Calculated properties

Zn₂TiGeO₆ [R3]
functional: r2SCAN meta-GGA
effective mass of electrons: 1.75 m0

CsLiH₂ [R3m]
functional: GGA-PBEsol
effective mass of electrons: 0.57 m0

Be2SnGeP4 [I-4]
functional: GGA-PBEsol
effective mass of electrons: 0.33 m0

SrAl₂Ge₂O₈ [P-3]
functional: GGA-PBEsol
effective mass of electrons: 0.44 m0

InGeO₃ [P-31m]
functional: mTASK
effective mass of electrons: 0.26 m0

MgAl₂ZrO₆ [P-3m1]
functional: r²SCAN+rVV10
remark: doubtful
effective mass of electrons: 4.77 m0

In₃GaSe₄ [Cmcm]
functional: r2SCAN meta-GGA
effective mass of electrons: 0.46 m0

SrZnC2O6 [R-3]
functional: r2SCAN meta-GGA
effective mass of electrons: 0.93 m0

NaSnIrH₆ [P3m1]
functional: GGA-PBEsol
effective mass of electrons: 0.65 m0

LaScGeO₅ [C2/c]
functional: GGA-PBEsol
effective mass of electrons: 0.49 m0

Ba₂MgAl₂O₆ [R-3m]
functional: r2SCAN meta-GGA
effective mass of electrons: 0.41 m0

Al5As3Se3 [Pmm2]
functional: HSE12s+SOC
remark: doubtful
effective mass of electrons: 0.33 m0

CaTlSbBr₃Cl₃ [P1]
functional: DFT-LDA
effective mass of electrons: 1.15 m0

Sn₂GeSiO₈ [Cmmm]
functional: GGA-PBEsol
effective mass of electrons: 0.23 m0

Sr₆As₃I₂Cl [C2/m]
functional: r2SCAN meta-GGA
remark: doubtful
effective mass of electrons: 0.44 m0

Cd₂Mg₂SeTe₃ [P3m1]
functional: r²SCAN+rVV10
effective mass of electrons: 0.15 m0